1. diamond cubic Si, Li interstitial (Li_i), lowest-energy structure on the migration pathway: r2SCAN meta-GGA (remark: this method missed its lab check) isotropic principal value of the elastic dipole (positive if it expands the crystal) (charge +1, Fermi level at the valence band top) 3.9 eV